Task: estimate the DFT-r2SCAN result for PdPt3Ga4 (R3).
Answer: abs. cross section per particle volume (small sphere in water, 400–700 nm) 12 μm²/μm³ and abs. cross section per particle volume (small sphere in water, 700–1350 nm) 4.3 μm²/μm³

Q: What does DFT-r2SCAN give for ScHfSb2 (R-3m)?
A: The abs. cross section per particle volume (small sphere in water, 400–700 nm) is 13 μm²/μm³ and the abs. cross section per particle volume (small sphere in water, 700–1350 nm) is 8.7 μm²/μm³.

Q: What does DFT-r2SCAN give for CaAcZnGa (F-43m)?
A: The abs. cross section per particle volume (small sphere in water, 400–700 nm) is 14 μm²/μm³ and the abs. cross section per particle volume (small sphere in water, 700–1350 nm) is 5.6 μm²/μm³.

Q: What does DFT-r2SCAN give for Co2RuGaC (P4/mmm)?
A: The abs. cross section per particle volume (small sphere in water, 400–700 nm) is 14 μm²/μm³ and the abs. cross section per particle volume (small sphere in water, 700–1350 nm) is 3.1 μm²/μm³.

Q: What does DFT-r2SCAN give for SrNi4SbAs2 (P4/mmm)?
A: The abs. cross section per particle volume (small sphere in water, 400–700 nm) is 31 μm²/μm³ and the abs. cross section per particle volume (small sphere in water, 700–1350 nm) is 6.6 μm²/μm³.

Task: estimate the DFT-r2SCAN result for Mg2Pt (I4/mcm).
Answer: abs. cross section per particle volume (small sphere in water, 400–700 nm) 27 μm²/μm³ and abs. cross section per particle volume (small sphere in water, 700–1350 nm) 5.9 μm²/μm³

Q: What does DFT-r2SCAN give for CaAg5 (F-43m)?
A: The abs. cross section per particle volume (small sphere in water, 400–700 nm) is 41 μm²/μm³ and the abs. cross section per particle volume (small sphere in water, 700–1350 nm) is 2.8 μm²/μm³.

Task: estimate the DFT-r2SCAN result for Y3IrAu2In3 (P-62m).
Answer: abs. cross section per particle volume (small sphere in water, 400–700 nm) 16 μm²/μm³ and abs. cross section per particle volume (small sphere in water, 700–1350 nm) 7.5 μm²/μm³

Q: What does DFT-r2SCAN give for Sc2Cu2Zn (Immm)?
A: The abs. cross section per particle volume (small sphere in water, 400–700 nm) is 27 μm²/μm³ and the abs. cross section per particle volume (small sphere in water, 700–1350 nm) is 4.6 μm²/μm³.

Q: What does DFT-r2SCAN give for ZrNb2Ga4 (I4/mmm)?
A: The abs. cross section per particle volume (small sphere in water, 400–700 nm) is 12 μm²/μm³ and the abs. cross section per particle volume (small sphere in water, 700–1350 nm) is 4.7 μm²/μm³.

Q: What does r2SCAN+U give for K2Cu2IrO6 (R-3m)?
A: The abs. cross section per particle volume (small sphere in water, 400–700 nm) is 43 μm²/μm³ and the abs. cross section per particle volume (small sphere in water, 700–1350 nm) is 12 μm²/μm³.

Q: What does r2SCAN+rVV10 give for InSbS2 (R-3m)?
A: The abs. cross section per particle volume (small sphere in water, 400–700 nm) is 24 μm²/μm³ and the abs. cross section per particle volume (small sphere in water, 700–1350 nm) is 13 μm²/μm³.